Calculations on a surface Cu atom (bonded to 9 Cu, and to W of the adsorbate; level with the adsorbate-free surface's top heavy atom) beside reacted W(CO)6 (split into C5O5W (on Cu) and CO (on Cu)) on bare Cu(111) (coverage 1.14 per nm²) with r2SCAN on r2SCAN+rVV10 geometries (remark: other products may be lower) yield a net Bader charge of the copper atom in the ground state of -0.07 e and a final-state Bader charge of Cu, including the core-hole charge of 0.43 e.
With r2SCAN+rVV10, we obtain for Cu adatom on free-standing O-doped 1H-MoS2 monolayer (one upper-face S replaced by O) (as-landed position, atom supplied from below) an electrons lost by Cu according to Bader charge analysis of 0.50 e, a Cu magnetic moment (Hirshfeld) of 0.18 μ_B, a total magnetic moment of 1 μ_B, a shortest Cu–S distance d_min of 2.21 Å and a shortest Cu–Mo distance d_min of 2.75 Å.
With r2SCAN, we obtain for an extra Cu atom in organosilicate glass (SiCOH) with CH2 as a quarter of its bridges (charge 0, mean over cells' lowest sites) (remark: the glass is a bond-switching model) an electrons lost by Cu according to Bader charge analysis of 0.64 e and a total magnetic moment of 1 μ_B.
Calculations on one Cu atom on free-standing graphene with a four-atom hole (one C and its three neighbours) (where it lands) with r2SCAN+rVV10 yield an electrons lost by Cu according to Bader charge analysis of 0.75 e and a shortest Cu–C distance d_min of 1.85 Å.
With r2SCAN, we obtain for vacancy-mediated Cu diffusion in ZrC (zirconium carbide) in Fm-3m (substituting for C, as a complex with a vacant C site) a Bader charge on Cu at the saddle point of -0.81 e, a m_Cu at the TS of 0.0 μ_B, a saddle-point relaxation volume of 16.7 Å^3, a minimum Cu-C distance at the transition state of 2.07 Å and a minimum Cu-Zr distance at the transition state of 2.47 Å.
Calculations on amorphous WSi2 with one added Cu atom (starting positions at the largest voids, after relaxation, mean over sites) with r2SCAN (remark: a learned potential made the glass) yield a q_Bader(Cu) at the energy minimum of -0.20 e, a QTAIM atomic volume of Cu at the equilibrium position of 12.1 Å^3, a local magnetic moment of Cu in the relaxed position of 0.0 μ_B and a relaxed NN distance around Cu of 2.30 Å.
Calculations on an extra Cu atom in phosphosilicate glass with one P to eight Si (charge 0, mean over cells' lowest sites) with r2SCAN (remark: the glass is a bond-switching model) yield an electrons lost by Cu according to Bader charge analysis of 0.61 e and a total magnetic moment of 1 μ_B.
Calculations on Cu adatom on a free-standing 1T-HfS2 monolayer with a nearest-neighbour S divacancy across the layer, one vacancy in the top and one in the bottom face (at the relaxed adatom position) with r2SCAN+rVV10 yield an electrons lost by Cu according to Bader charge analysis of -0.39 e, a Cu magnetic moment (Hirshfeld) of 0.02 μ_B, a total magnetic moment of 1 μ_B, a shortest Cu–S distance d_min of 2.27 Å and a shortest Cu–Hf distance d_min of 2.58 Å.